1. alpha-quartz SiO2 (P3_221, #154), defect pair of a H interstitial defect and an O vacancy, charge 0, spin 1/2, about C1 symmetry: PBEsol on HSE06 geometries (remark: this charge is never the stable one) total net spin on hydrogen atoms 0.00 electrons, total net spin on oxygen atoms 0.38 electrons, total net spin on silicon atoms 0.62 electrons
2. clean Si(001)-2×1, reaction SiH2Cl2(g) → SiHCl2* + H* (dissociative adsorption) at neighbouring atoms of two dimers in one row (bare Ge and bare Ge), 2.36 nm² cell: r2SCAN+rVV10 (remark: not checked against measurements; a state with two lone dangling bonds may have a lower, spin-polarized form) reaction energy with the separated reactants as the zero of energy, to the product -1.68 eV
3. Hf_Al at the 180° (21-30) domain wall in wurtzite AlN, an IDB* with a kink every 2½ cells, whose step moves those kinks, at -2% biaxial strain across the polar axis, charge +1, one defect per 81 Å² of wall: r2SCAN on r2SCAN+rVV10 geometries (remark: not checked against measurements) domain-wall motion barrier without the defect, for the same wall area 1.248 eV
4. wurtzite Al0.67Sc0.33N with Zn on 2.08% of the cation sites and Ti on 2.08% of the cation sites, stress-free, one quasi-random Al30Sc16TiZnN48 cell: DFT (r2SCAN) static dielectric constant perpendicular to c at fixed strain 9.69, clamped static relative permittivity along the c axis 13.61
5. third transition state in the aqueous cleavage of the Si-Si bond of Si(SiH3)(OH)2-SiH3 (a cluster model of silicon) by NH3, 3 further explicit waters, etchant at 1 mol/L, associative path; at this point: H transfer: B3LYP-D4/C-PCM Si–Si_LG distance (LG: leaving group) 4.200 Å, magnitude of the imaginary vibrational frequency 770 cm^-1
6. InGaZnO4 in the amorphous phase, O atom (bonded to 1 In and 3 Zn; 3.74 Å from the defect) at an O vacancy holding one H (charge -1; as H on metal; the missing O was bonded to 1 In and 3 Zn; nearest metals Zn at 1.7 Å, Zn at 1.9 Å, Zn at 2.6 Å, In at 3.1 Å and Ga at 3.3 Å): DFT (r2SCAN) (remark: such values missed their lab check; a learned potential made the glass; metals trap two of the electrons, and in HSE06 such forms are almost never as stable as charge +1) oxygen-17 quadrupolar coupling C_Q -2.37 MHz, asymmetry parameter η of the electric field gradient tensor 0.73
7. gaseous GaHF, name: fluorohydridogallium: ωB97M-V//ωB97X-D3(BJ) (remark: not checked against measurements) ionisation energy (vertical) 9.03 eV, adiabatic ionization potential 7.91 eV, vertical electron affinity EA_v 1.34 eV, EA_ad 1.74 eV, vertical detachment energy of the anion 2.00 eV
8. entrance-channel complex of the gas-phase WF6 + SiH(NH2)3 → WHF5 + SiF(NH2)3 reaction, singlet; second reactant: a molecular model of a hydride on nitride; surface modeled: silicon nitride: ωB97X-D3(BJ) W–F distance (bond broken in the reaction) 1.88 Å, MBO(W–F) for the bond broken during the reaction 0.97, Si–H distance (bond broken in the reaction) 1.47 Å, MBO(Si–H) for the bond broken during the reaction 0.98, separation of the tungsten and hydrogen atoms between which the reaction forms a bond 3.75 Å, Mayer bond order (MBO) of the W–H bond created during the reaction 0.00
9. 2H-MoS2 (P63/mmc), interstitial Li: DD-RSH-CAM + a hydrogenic model with r2SCAN's band mass (remark: a lower state may be missing; this method missed its lab check) donor level (1+/0) above Ev 1.38 eV, donor level (1+/0) below Ec 0.09 eV
10. bare AlN(10-10), recoil ejection of N from the surface, kick along the outward normal to the N atom, which has 3 N-Al bonds to the surface and is outermost, 0.93 nm² cell at 0 K, one trajectory after a recoil of 11.28 eV: r2SCAN molecular dynamics magnetisation integrated within the N's atomic spheres at t = 4.4 fs 0.00 Bohr magnetons, magnetisation integrated within the N's atomic spheres at t = 9.35 fs 0.00 Bohr magnetons, magnetisation integrated within the N's atomic spheres at t = 14.42 fs 0.00 Bohr magnetons, magnetisation integrated within the N's atomic spheres at t = 21.83 fs 1.37 Bohr magnetons, magnetisation integrated within the N's atomic spheres at t = 30.13 fs 1.54 Bohr magnetons, magnetisation integrated within the N's atomic spheres at t = 39.3 fs 1.67 Bohr magnetons
11. additional F atom in a-Ti35Al15N50, mean over cells, without zero-point energy: RPBE on rescaled r2SCAN geometries (remark: not checked against measurements; the glass itself settled at a saddle, which makes this unsure; for H in metallic glasses such barriers are mostly above the measured ones; a learned potential made the glass) Ea for permeation from F2(g) per atom -1.70 eV
12. isolated Tc⁰–Ru⁰ atom pair, lowest electronic state found, relative to the separate atoms: scalar-relativistic CCSD(T) (remark: not checked against measurements) interatomic potential at 0.45 Å 3746.8 eV, interatomic potential at 0.5 Å 2726.4 eV, interatomic potential at 0.6 Å 1551.0 eV, interatomic potential at 0.7 Å 916.0 eV, interatomic potential at 0.8 Å 533.0 eV, interatomic potential at 0.9 Å 309.3 eV
13. Si on the Al site at the Σ3 (112)[1-10] symmetric tilt grain boundary of CsCl-type RuAl, 4.59 solute atoms per nm²: PBEsol + Landauer transport (remark: the same calculation in r2SCAN missed its lab check on pure metals' clean boundaries; the solute hardly binds there; the solute's site lies off the boundary plane; may not be converged) increase in resistance-area product over the clean boundary 0.076 fΩ m², areal resistance 0.698 fΩ m², average reflection probability R 48.8 %, conductance per area from the Landauer formula 0.6998 ×10¹⁵ S/m²
14. hydrogenated silicon nitride glass (SiN:H, H atomic fraction 20%) represented by Si44N62H26, reaction Si-N + H2S → Si-SH + H-N of one molecule with one Si-N bond, at one 1.75 Å bond picked as typical, with the attacked Si bonded to 4 N, and the leaving N to 3 Si at angles of 112° and 124° to the bond, in the product: r2SCAN+rVV10 (remark: the glass is a bond-switching model; other bonds change too; the attacked bond doesn't fully break) separation between the Si under attack and the departing N 1.91 Å, distance of the molecule's sulfur atom from the attacked silicon atom 2.45 Å, distance d(S–H) between the molecule's S and the H being transferred 2.58 Å, separation between the departing nitrogen and the hydrogen being transferred 1.03 Å
15. F-doped W(100) (one substitutional dopant, site 1.5 Å below the surface), F relaxes off the site: rev-vdW-DF2 (remark: metastable, as a structure with a displaced host atom lies over 1 eV lower) height of the fluorine atom over the uppermost atoms of the pristine surface -2.60 Å, F off-centering distance 1.13 Å, nearest-neighbor F–W distance 2.16 Å, Bader charge on F -0.80 e, max. host atom displacement 0.74 Å
16. Ce-alloyed polar Pca2₁ HfO2 with Ce on 6.25% of cation sites, clamped to the polar phase's (111) plane at -2% biaxial strain, in its own lowest orientation, one quasi-random Hf30Ce2O64 cell: DFT-LDA (remark: not checked against measurements) min(apc, bpc, cpc) 4.981 Å, bpc (apc ≤ bpc ≤ cpc) 4.997 Å, longest pseudocubic lattice parameter 5.150 Å